compound; space group; case; theory; remark; result
amorphous oxide with a metal composition of In:Ga:Zn = 2:3:1; -; "O atom (bonded to 1 In, 1 Ga and 2 Zn; 3.53 Å from the defect) at interstitial H (charge +1; as a hydroxyl; nearest metals Ga at 2.5 Å, In at 2.6 Å, Ga at 2.7 Å, In at 2.9 Å and Ga at 2.9 Å)"; LAK on r²SCAN geometries; "such values missed their lab check; a learned potential made the glass"; NQCC C_Q for ¹⁷O 2.06 MHz
AlH3(N(CH3)3) adsorbed on Ru(0001) precovered with 5.9 Cl per nm²; -; periodic surface cell of 1.02 square nanometres; optB88-vdW//rev-vdW-DF2; "the same calculation in rev-vdW-DF2 missed its lab check on clean surfaces; it may split as it lands"; shift in adsorption energy vs. the clean surface (positive if weaker) 0.50 eV
Si(001)-(2×1) reconstructed surface with no other adsorbates; -; reaction Br* + H* → HBr(g) (recombinative desorption) at facing atoms of two dimer rows (Si-Br and Ge-H), computational cell spanning 2.36 nm^2; HSE06-D3(BJ)//r²SCAN+rVV10; "not checked against measurements; a state with two lone dangling bonds may have a lower, spin-polarized form"; E(separated products) − E(initial state) 2.33 eV
amorphous In-Ga-Zn oxide (In:Ga:Zn = 5:1:6); -; "O atom (neighbours Zn at 1.94 Å (which has 3 O), Zn at 1.97 Å (4 O), Zn at 1.99 Å (3 O), Zn at 2.03 Å (4 O); 2.61 Å from the defect) at an O vacancy (charge 0; the missing O was bonded to 2 In and 2 Zn; nearest metals In at 1.7 Å, Zn at 1.7 Å, In at 2.4 Å, Zn at 2.7 Å and Zn at 3.1 Å)"; LAK with a full core hole on r²SCAN geometries; "such values missed their lab check; a learned potential made the glass"; "O K-edge NEXAFS onset shift referenced to the same atom without the defect -0.21 eV; O K-edge NEXAFS centroid shift referenced to the same atom without the defect -0.11 eV"
H-terminated Si(110) (one H per surface Si) after addition of 2.4 HCl per nm²; -; recoil ejection of SiHCl2 from the surface, kick along the outward normal to the group SiHCl2 as a whole, which has 1 Si-Si bond to the surface and whose Si lies 1.19 Å below the highest atom, 1.25 nm² cell at 0 K, one trajectory after a recoil of 6.352 eV, the departing fragment being the kicked atoms with any ligands that hung on them, less any that have broken away; r²SCAN molecular dynamics; -; "drag-back force on the escaping fragment at 16.19 fs 2.03 eV/Å; drag-back force on the escaping fragment at 31.59 fs 2.15 eV/Å; drag-back force on the escaping fragment at 49.19 fs 2.03 eV/Å; drag-back force on the escaping fragment at 68.99 fs 1.24 eV/Å; drag-back force on the escaping fragment at 93.19 fs 0.49 eV/Å; drag-back force on the escaping fragment at 117.39 fs 1.30 eV/Å"
adsorbed W monomer at a type-B step (triangular microfacet) on Ir(111); -; -; transition-state theory on r²SCAN+rVV10; "this method missed its lab check on barriers; the search for paths was incomplete; the adatom is metastable, as it's lower once it enters or rearranges the surface; a saddle lies slightly off the traced path"; "k_terrace per path for hopping (T = 25 °C) 18 s⁻¹; k_terrace per path for hopping (T = 100 °C) 3300 s⁻¹; k_terrace per path for hopping (T = 250 °C) 1.2e+06 s⁻¹; k_terrace per path for hopping (T = 400 °C) 3.2e+07 s⁻¹"
amorphous In-Ga-O with In:Ga = 2:1; -; "O atom (bonded to 4 In; 3.53 Å from the defect) at interstitial H (charge +1; as a hydroxyl; nearest metals In at 2.5 Å, In at 2.7 Å, In at 2.7 Å, In at 2.8 Å and In at 2.9 Å)"; DFT (r2SCAN); "not checked against measurements; a learned potential made the glass; without the cell's charged background, about 0.2 eV higher per unit of positive charge; with the core hole its sign may differ"; "initial-state contribution to the O 1s binding energy shift from the average over O atoms in the defect-free film 0.30 eV; initial-state O 1s core-level binding energy shift relative to the same atom in the defect-free structure 0.05 eV"
clean β-Si3N4(0001) surface; -; "As atom (in AsH; bonded to H, and to N and Si of the surface) of reacted AsH3 (split into AsH (on N and Si), H (on Si) and H (on N)), adsorbed at an areal density of 0.67/nm²"; r²SCAN on r²SCAN+rVV10 geometries; "the surface is metastable, as it has a lower form; other products may be lower"; "ground-state q_Bader(As) 0.36 e; Q_Bader of As (final state, incl. core-hole charge) 0.28 e; adsorbate Bader electron gain in the core-hole state (overstates charge transfer) 0.78"
second transition state (TS2) for breaking the Si-N bond of the Si3N4 model cluster SiF3-NHSiH3 with H3PO4 in water; -; "1 further explicit water, etchant at 1 mol/L, associative path; at this point: H transfer"; ωB97M-V/SMD//B3LYP-D4; -; "WBI(Si–N_leaving) 0.65; central Si atomic charge (IAO) 1.99 e; intrinsic atomic orbital (IAO) charge of the departing nitrogen -1.10 e"
adsorbed SiBrI on the Mo–Si-terminated t-MoSi2(110) surface (t = tetragonal); -; -; r²SCAN+rVV10//rev-vdW-DF2; "the same calculation in rev-vdW-DF2 missed its lab check; some starts fell apart, so it may be short-lived"; energy of formation from HBr(g), SiH4(g), HI(g) and H2(g) -3.29 eV
rhombohedral aluminum fluoride; -; lead at the aluminum position; r²SCAN with HSE06 band edges; "such peaks were too low in GaN; this method missed its lab check on levels"; emission peak energy for radiative electron capture in charge state 0 3.80 eV
beta-gallium oxide; C2/m; hydrogen in an interstitial position neighboring zinc at the gallium position, most favourable atomic arrangement for each defect charge; DFT (r2SCAN); not checked against measurements; "charge-state transition level (+1/0) referenced to the VBM 0.04 eV; dε(+1/0)/dP, referenced to the VBM -5 meV/GPa; d[EC − ε(+1/0)]/dP 50 meV/GPa"
MoOF4 adsorbed on Mo(110) already carrying 14.3 Al adatoms per square nanometre; -; periodic surface cell of 1.12 square nanometres; optB88-vdW//rev-vdW-DF2; "the same calculation in rev-vdW-DF2 missed its lab check on clean surfaces; an adsorbed state may be short-lived; it may split as it lands"; "adsorption energy (negative values indicate binding) -3.57 eV; shift in adsorption energy vs. the clean surface (positive if weaker) 0.13 eV"
Ge dangling bond (backed by two Si and one Ge) with added SH near the interface of SiO2 on relaxed Si0.25Ge0.75(001); -; 1.4 Å from interface 1 on the Si0.25Ge0.75 side; HISS; "one site in one model; the site was built around H, so may be tight; a lower structure may be missing; its depth differs with its charge; not checked against measurements"; "SH-radical binding energy (bound if >0), q = 0 before and after binding 2.05 eV; binding energy (bound if positive) w.r.t. the free SH radical, p-type limit with EF at the VBM of Si0.25Ge0.75 2.00 eV; energy to remove the bound SH as a free radical, with EF at mid-gap of Si0.25Ge0.75 2.05 eV; E_bind (> 0 for bound) with respect to free SH•, EF at CBM(Si0.25Ge0.75) 1.72 eV"
aqueous acid attack by H3O⁺ on cluster-modeled SiO2 (Si(OH)3-OSi(OH)2F) with hydrolytic Si-O bond rupture; -; microsolvated by 3 extra waters, 1 mol/L etchant, associative route; LC-ωPBE-D3(BJ)/SMD//B3LYP-D4; "this method missed its lab check; the change with temperature is unreliable; a structure keeps a stray imaginary mode; probably too high, as the hydronium must stay beside the bond"; "log10 of the Eyring rate constant per bond (s⁻¹) at 80 °C and 1 M etchant -2.2; log10 of the Eyring rate constant per bond (s⁻¹) at 160 °C and 1 M etchant -1.5"
adsorbate-free Co(0001); -; "surface Co atom (bonded to 9 Co, and to Al of the adsorbate; level with the adsorbate-free surface's top heavy atom) beside intact adsorbed AlMe2Cl, adsorbed at an areal density of 1.19/nm²"; RPBE ΔSCF on r²SCAN+rVV10 geometries; "its lab check passed, but had no case like this; partly dissociated, with a bond stretched by over 18%; at best metastable, as a reacted form is lower; about the mean of a spin-split line"; Co 2p3/2 binding energy shift relative to the substrate peak -0.11 eV